First-principles data

Formula & Case & Method & Remark & O 1s chemical shift in binding energy, referenced to the average of all O sites in the defect-free film [eV] \\
\hline
reduced-density amorphous InGaZnO$_{4}$ (ρ = 5.53 g cm⁻³) & O atom (neighbours Ga at 1.89 Å (which has 4 O), Zn at 1.95 Å (4 O), In at 2.18 Å (5 O), Zn at 2.21 Å (4 O); 2.48 Å from the defect) at an O vacancy holding one H (charge +1; as H on metal; the missing O was bonded to 1 Ga and 2 Zn; nearest metals Zn at 2.1 Å, Ga at 2.2 Å, Zn at 2.5 Å, Zn at 3.3 Å and Ga at 3.8 Å) & HSE06 ΔSCF on r2SCAN geometries & not checked against measurements; a learned potential made the glass; includes a lasting rearrangement of the glass; without the cell's charged background, about 0.2 eV higher per unit of positive charge & 0.67 \\